DFT results

## α-cristobalite SiO2(101) surface with 4.9 single silanol groups/nm², reaction B-O-H* + GaMe3 → B-O-GaMe2* + CH4 (next cycle's ligand exchange; following O-H* + BCl3 → O-BCl2* + HCl and then O-BCl2* + H2O → O-BCl(OH)* + HCl and then O-BCl(OH)* + H2O → O-B(OH)2* + HCl; the grafted B is bonded to one O of the surface), calculated in a cell of 1.63 square nanometers
transition-state theory on HSE06-D3(BJ)//r²SCAN+rVV10 results
remark: r2SCAN+rVV10 missed its lab check on barriers
log10 of the rate of crossing the barrier in s⁻¹ (from the gas at 1 Torr, per free site, 100 °C): -3.0
log10 of the rate of crossing the barrier in s⁻¹ (from the gas at 1 Torr, per free site, 200 °C): -2.4
log10 of the rate of crossing the barrier in s⁻¹ (from the gas at 1 Torr, per free site, 300 °C): -2.0
log10 of the rate of crossing the barrier in s⁻¹ (from the gas at 1 Torr, per free site, 400 °C): -1.6
log10 of the rate constant of crossing the barrier in s⁻¹ (from the adsorbed state, 100 °C): -0.5
log10 of the rate constant of crossing the barrier in s⁻¹ (from the adsorbed state, 200 °C): 2.3

## monoclinic hafnium oxide (No. 14), complex of a substitutional tin impurity at the hafnium site and copper in an interstitial position (Sn_Hf–Cu_i), charge +2, spin 1/2, about C1 symmetry, nucleus: Cu with 4 O at 1.90 to 1.93 Å, 1 Sn at 2.53 Å and 1 Hf at 2.56 Å, part of the defect and with the most spin
DD-PBE0 on HSE06 geometries results
net spin on the atom (in its Voronoi cell): 0.632 electrons